{"formula": "clean α-Al₂O₃(0001)", "case": "surface Al atom (bonded to 3 O, and to F of the adsorbate; 0.3 Å above the adsorbate-free surface's top heavy atom) beside intact adsorbed WF6, coverage 0.73 × 10¹⁴ cm⁻²", "xc": "r²SCAN ΔSCF on r²SCAN+rVV10 geometries", "remark": "its lab check passed, but had no case like this; partly dissociated, with a bond stretched by over 18%; its calibration, in a metal, may not carry over; at best metastable, as a reacted form is lower; a bond of the surface opens", "Al 2p3/2 BE (vs. E_vac of the adsorbate-free surface, one-point calibration to experiment) [eV]": 78.83}